{"formula": "Ag2CdGeTeSe3", "sg": "Cm", "xc": "HSE06", "theoretical bandgap [eV]": 0.70}
{"formula": "Ba2MgScSe5", "sg": "Cmc2_1", "xc": "HSE06", "theoretical bandgap [eV]": 0.00}
{"formula": "Mg2V4O9", "sg": "C2/c", "xc": "HSE06", "theoretical bandgap [eV]": 0.98}
{"formula": "CsRb14Tl27", "sg": "P-62m", "xc": "r²SCAN", "theoretical bandgap [eV]": 0.00}
{"formula": "La3CS2", "sg": "Fddd", "xc": "r²SCAN", "theoretical bandgap [eV]": 0.00}
{"formula": "UNBr", "sg": "P4/nmm", "xc": "HSE06", "theoretical bandgap [eV]": 1.80}
{"formula": "BaGdCuSeS2", "sg": "Cmcm", "xc": "HSE06", "theoretical bandgap [eV]": 1.99}
{"formula": "BaMg2V2O8", "sg": "R-3", "xc": "HSE06", "theoretical bandgap [eV]": 5.33}